Simulation summary

zinc blende BePo was studied in r²SCAN's bands fitted to HSE06's (with spin-orbit coupling), where its band gap of the bands used, in HSE06 with spin-orbit coupling equals 1.37 eV.

Within r²SCAN's bands fitted to HSE06's (with spin-orbit coupling), BeCdSn2P4 [I-4] is found to have a band gap of the bands used, in HSE06 with spin-orbit coupling of 1.58 eV.

Within r²SCAN's bands fitted to HSE06's (with spin-orbit coupling), Cu2SiTe3 [Cc] is found to have a band gap of the bands used, in HSE06 with spin-orbit coupling of 0.83 eV.

Within r²SCAN's bands fitted to HSE06's (with spin-orbit coupling), HgZn4S5 [R3m] is found to have a band gap of the bands used, in HSE06 with spin-orbit coupling of 1.95 eV.

stannite Ag2ZnSnS4 was studied in r²SCAN's bands fitted to HSE06's (with spin-orbit coupling), where its band gap of the bands used, in HSE06 with spin-orbit coupling equals 1.33 eV.

NaZn2GaTe4 [I-42m] was studied in r²SCAN's bands fitted to HSE06's (with spin-orbit coupling), where its band gap of the bands used, in HSE06 with spin-orbit coupling equals 1.63 eV.

Within r²SCAN's bands fitted to HSE06's (with spin-orbit coupling), chalcopyrite MgSnP2 is found to have a band gap of the bands used, in HSE06 with spin-orbit coupling of 2.09 eV.

NaZn2InTe4 [I-42m] was studied in r²SCAN's bands fitted to HSE06's (with spin-orbit coupling), where its band gap of the bands used, in HSE06 with spin-orbit coupling equals 1.56 eV.

Sb2TeSe2 [C2/m] was studied in r²SCAN's bands fitted to HSE06's (with spin-orbit coupling), where its band gap of the bands used, in HSE06 with spin-orbit coupling equals 0.56 eV.

CsAl(SeO4)2 [P-3] was studied in r²SCAN's bands fitted to HSE06's (with spin-orbit coupling), where its band gap of the bands used, in HSE06 with spin-orbit coupling equals 5.86 eV.

Within r²SCAN's bands fitted to HSE06's (with spin-orbit coupling), SrCaTi2Ge2O10 [P21] is found to have a band gap of the bands used, in HSE06 with spin-orbit coupling of 4.52 eV.

Within r²SCAN's bands fitted to HSE06's (with spin-orbit coupling), Cu2GaAlS4 [I-4] is found to have a band gap of the bands used, in HSE06 with spin-orbit coupling of 2.65 eV.

Ag2Ga2TeSe3 [C2] was studied in r²SCAN's bands fitted to HSE06's (with spin-orbit coupling), where its band gap of the bands used, in HSE06 with spin-orbit coupling equals 1.25 eV.

CuIn3P2S2 [Fmm2] (temperature: 600, bands: hse06, carriers: electrons, doping: 19) was studied in r²SCAN's bands fitted to HSE06's (with spin-orbit coupling), where its band gap of the bands used, in HSE06 with spin-orbit coupling equals 0.98 eV.

Within r²SCAN's bands fitted to HSE06's (with spin-orbit coupling), chalcopyrite ZnGeP2 [I-42d] is found to have a band gap of the bands used, in HSE06 with spin-orbit coupling of 1.92 eV.

Within r²SCAN's bands fitted to HSE06's (with spin-orbit coupling), MgAs2 [I4122] is found to have a band gap of the bands used, in HSE06 with spin-orbit coupling of 1.46 eV.

Within r²SCAN's bands fitted to HSE06's (with spin-orbit coupling), Bi3ScS6 [R-3] is found to have a band gap of the bands used, in HSE06 with spin-orbit coupling of 1.78 eV.

half-Heusler YNiSb was studied in r²SCAN's bands fitted to HSE06's (with spin-orbit coupling), where its band gap of the bands used, in HSE06 with spin-orbit coupling equals 0.39 eV.

Ag2ZnIn2S5 [C2221] (temperature: 900, bands: hse06, carriers: holes, doping: 19) was studied in r²SCAN's bands fitted to HSE06's (with spin-orbit coupling), where its band gap of the bands used, in HSE06 with spin-orbit coupling equals 1.72 eV.

Within r²SCAN's bands fitted to HSE06's (with spin-orbit coupling), Tl2Ag2SnTe4 [Fmm2] is found to have a band gap of the bands used, in HSE06 with spin-orbit coupling of 0.77 eV.

Within r²SCAN's bands fitted to HSE06's (with spin-orbit coupling), MgCd2O3 [Cmc21] is found to have a band gap of the bands used, in HSE06 with spin-orbit coupling of 2.25 eV.

Within r²SCAN's bands fitted to HSE06's (with spin-orbit coupling), Ga4SiSb2Te [I-42m] is found to have a band gap of the bands used, in HSE06 with spin-orbit coupling of 0.88 eV.

Cd5TeSe4 [P3m1] was studied in r²SCAN's bands fitted to HSE06's (with spin-orbit coupling), where its band gap of the bands used, in HSE06 with spin-orbit coupling equals 0.58 eV.

ternary skutterudite Ge3Ir2Se3 was studied in r²SCAN's bands fitted to HSE06's (with spin-orbit coupling), where its band gap of the bands used, in HSE06 with spin-orbit coupling equals 1.42 eV.